DFT results

Calculations on an O atom (neighbours Zn at 1.94 Å (which has 4 O), In at 2.16 Å (6 O), In at 2.17 Å (6 O), In at 2.23 Å (6 O)) in amorphous InGaZnO_x (In/Ga/Zn molar ratio 5/1/3) (defect-free, quenched sample 4) with r2SCAN ΔSCF (remark: not checked against measurements; a learned potential made the glass) yield a ΔBE(O 1s) relative to the O mean in the defect-free film of 0.06 eV.

Calculations on a free-standing (101) film of 6 cation layers cut from polar orthorhombic (Pca21) ZrO2 (polar axis c, 1×2 cell, with 1 × (O²⁻ added on the positive face and O²⁻ taken off on the negative face) per 74 Å² cell) with one-shot HSE06 on r2SCAN+rVV10 orbitals and geometries (remark: not checked against measurements; the k-mesh can miss a band edge) yield an ionisation energy E_I on the P+ side of 7.21 eV, an ionisation energy at the polarisation's negative face of 6.92 eV, an EA (positive polar face) of 2.26 eV, an electron affinity of the negative polar surface of 1.97 eV and a calculated energy band gap (counting any surface states) of 4.95 eV.

With r2SCAN+rVV10, we obtain for a short-circuited SrRuO3(001)/wurtzite Al0.67Sc0.33N(0001)/SrRuO3(001) capacitor with RuO2-terminated electrodes (8 cation planes thick, ordered alloy with zigzag chains of the rarer cation, cubic perovskite SrRuO3 strained to fit the film, single domain) (remark: not checked against measurements) a lower principal epitaxial strain of the electrode on the film (tensile positive) of 1.7 % and an electrode ε_1 (higher principal value, matched to film, tensile +) of 6.2 %.

Calculations on interstitial oxygen in amorphous indium gallium zinc oxide (In:Ga:Zn = 3:2:1) (at a site where it rests at charge 0 as a peroxide ion, with O bonded to In at 2.15 Å, Zn at 2.17 Å, In at 2.55 Å, and O bonded to Ga at 1.88 Å, Zn at 2.19 Å, Fermi level at the conduction band minimum, against ½O2) with hybrid DFT (HSE06) (remark: a learned potential made the glass; not checked against measurements, and a related check on crystals missed; one site in one model) yield an E_form, charge state 0 of 0.82 eV and an E_form, charge state -2 of -0.80 eV.

Calculations on wurtzite-type Al0.75Sc0.25N with lanthanum substituted on 16.7% of the cation sites ((0001) film at 0% biaxial strain, one quasi-random Al28Sc12La8N48 cell, single domain) with DFT (r2SCAN) (remark: not checked against measurements) yield an e33 of 1.93 C/m2, an e31 of -0.63 C/m2, an e15 of -0.53 C/m2 and a clamped-film piezoelectric coefficient e31,f of -1.64 C/m2.

With RPBE-D3//r2SCAN+rVV10, we obtain for atomic F adsorbed on α-cristobalite SiO2(101) with 4.9 OCH3 per nm² (coverage 0.61 per nm²) (remark: not checked against measurements; distant slab atoms move, so it may depend on the cell's size; at best metastable, as a reacted form is lower in r2SCAN+rVV10) an adsorption energy, defined as E(adsorbate/surface) − E(surface) − E(free adsorbate) of -1.31 eV and a binding energy relative to ½ F2 (negative = more stable than ½ F2) of -0.33 eV.

Calculations on the band of the bend of SiH bonded to two Ge and Si (2 modes per cell) at the reacting site after the step Si2H6(g) → Si2H5* + H* (at the two atoms of one dimer (bare Si and bare Si)) on clean Si0.25Ge0.75(001)-2×1 (2.5 nm² cell) with rev-vdW-DF2 (remark: not checked against measurements; the product may have lower forms) yield an I_IR per cell (E ⊥ surface) of 0.1 km/mol.

Calculations on the F_O defect in amorphous InGaZnO4 with a low mass density of 5.24 g cm⁻³ (at an O site originally bonded to Zn at 1.86 Å, Zn at 1.89 Å, In at 2.05 Å, Fermi level at the conduction band minimum, against ½F2 and ½O2) with HISS (remark: a learned potential made the glass; not checked against measurements; one site in one model; includes a lasting rearrangement of the glass) yield an E_form, charge state -1 of 0.31 eV.

Calculations on a pair made of a germanium dopant on an aluminum site and an aluminum vacancy (Ge_Al–V_Al) in sapphire (aluminium oxide) (charge +1, spin 3/2, about C3 symmetry, nucleus: Al with 6 O at 1.79 to 2.04 Å, 1.94 Å from the atom with the most spin, mean of 3 alike) with PBEsol on HSE06 geometries (remark: a state with opposed spins is lower; the ground state is unsure; the sign means little, as η is near 1) yield a ²⁷Al quadrupolar coupling constant of 2.58 MHz.

Calculations on gaseous VCl4⁻ (triplet, anion of: vanadium tetrachloride) with ωB97X-D3(BJ) yield a V–Cl interatomic distance (central atom to ligand) of 2.235 angstrom, a smallest Cl–V–Cl valence angle of 109 degrees and a ∠(Cl–V–Cl)_max of 110 degrees.

Calculations on oxygen vacancy near the a-HfO2/a-In2O3 interface (1.3 Å into the amorphous In2O3 from interface 1, total charge +1, reaction: H in the O vacancy → the vacancy + H on a nearby anion) with DFT (r2SCAN) (remark: one path at one site in one model; the products have a lower arrangement; only H's modes are counted; not checked against measurements) yield a change in forward barrier height due to zero-point energy, for hydrogen of -0.062 eV, a zero-point correction to the forward migration or reaction barrier for ²H of -0.044 eV, a ZPE correction to the reverse activation energy (H) of -0.176 eV, a zero-point contribution to the barrier of the back reaction with deuterium of -0.125 eV, a ZPE correction to the reaction energy (H) of 0.114 eV and a ΔZPE of reaction for D of 0.081 eV.

With DFT (PBEsol), we obtain for a supported Co_4 cluster on bare RuO2(110) (lowest form found, unreacted with the surface) (remark: the same calculation in r2SCAN+rVV10 missed its lab check; the slab's magnetism may be an artefact) a binding energy per atom relative to isolated adatoms (positive = bound) of 0.65 eV, a ΔE per atom relative to bulk metal of 1.13 eV and an energy released per atom on forming the adsorbed cluster from free gas-phase atoms (positive if exothermic) of 4.69 eV.